First-principles data

Within r²SCAN, a substitutional niobium impurity at the gallium site (NbGa) in InGaZnO₄ (indium gallium zinc oxide) (P2/m, #10) (Ga and Zn ordered in rows, charge +2) (remark: such values missed their lab check, which had only other elements) is found to have an initial-state ΔBE(Ga 2p) vs. defect-free crystal (single atom at r = 3.3 Å from defect center) of 0.92 eV, an initial-state chemical shift of the Zn 2p binding energy with respect to the defect-free host, averaged over 2 atoms located 3.3 Å from the center of the defect of 0.93 eV, an initial-state chemical shift of the Ga 2p binding energy with respect to the defect-free host, averaged over 2 atoms located 3.4 Å from the center of the defect of 0.79 eV, an initial-state chemical shift of the Zn 2p binding energy with respect to the defect-free host, averaged over 4 atoms located 3.4 Å from the center of the defect of 0.83 eV and an initial-state ΔBE(In 3d) vs. defect-free crystal (single atom at r = 3.7 Å from defect center) of 0.65 eV.
Within r²SCAN, the arsenic-phosphorus pair (AsN–PN) in wurtzite gallium mononitride (P6₃mc, #186) (charge +2) (remark: such values missed their lab check, which had only other elements) is found to have an initial-state ΔBE(Ga 2p) vs. defect-free crystal (single atom at r = 1.9 Å from defect center) of 1.88 eV, an initial-state chemical shift of the Ga 2p binding energy with respect to the defect-free host, averaged over 2 atoms located 2.7 Å from the center of the defect of 0.94 eV, an initial-state chemical shift of the Ga 2p binding energy with respect to the defect-free host, averaged over 2 atoms located 2.8 Å from the center of the defect of 0.97 eV and an initial-state chemical shift of the Ga 2p binding energy with respect to the defect-free host, averaged over 2 atoms located 3.6 Å from the center of the defect of 1.35 eV.
The nitrogen-oxygen pair (NAs–OAs) in zinc-blende gallium monoarsenide (charge +1) was studied in r²SCAN (remark: such values missed their lab check, which had only other elements; one k-point can split like atoms by about 0.3 eV), where its initial-state ΔBE(Ga 2p) vs. defect-free crystal (single atom at r = 1.8 Å from defect center) equals 1.19 eV, its initial-state chemical shift of the Ga 2p binding energy with respect to the defect-free host, averaged over 2 atoms located 2.9 Å from the center of the defect equals 0.72 eV, its initial-state chemical shift of the Ga 2p binding energy with respect to the defect-free host, averaged over 2 atoms located 3.0 Å from the center of the defect equals 0.69 eV, its initial-state ΔBE(Ga 2p) vs. defect-free crystal (single atom at r = 3.9 Å from defect center) equals 0.69 eV and its initial-state ΔBE(Ga 2p) vs. defect-free crystal (single atom at r = 4.2 Å from defect center) equals 0.62 eV.
The germanium-nitrogen pair (GeGa–NO) in monoclinic gallium sesquioxide (charge 0, on the Ga site with 4 O at 1.84 to 1.87 Å and the O site with 4 Ga at 1.87 to 2.07 Å) was studied in r²SCAN (remark: such values missed their lab check, which had only other elements), where its initial-state ΔBE(Ga 2p) vs. defect-free crystal (single atom at r = 2.5 Å from defect center) equals -0.25 eV, its initial-state chemical shift of the Ga 2p binding energy with respect to the defect-free host, averaged over 2 atoms located 2.6 Å from the center of the defect equals -0.27 eV and its initial-state ΔBE(Ga 2p) vs. defect-free crystal (single atom at r = 3.2 Å from defect center) equals 0.18 eV.
A substitutional carbon impurity at the arsenic site (CAs) in CuAu-I ordered InGaAs₂ (P-4m2, #115) (In and Ga in alternate (001) planes (the real alloy is mostly random), charge -1) was studied in r²SCAN (remark: such values missed their lab check, which had only other elements; one k-point can split like atoms by about 0.3 eV), where its initial-state chemical shift of the Ga 2p binding energy with respect to the defect-free host, averaged over 2 atoms located 2.0 Å from the center of the defect equals -0.40 eV and its initial-state chemical shift of the In 3d binding energy with respect to the defect-free host, averaged over 2 atoms located 2.3 Å from the center of the defect equals -0.27 eV.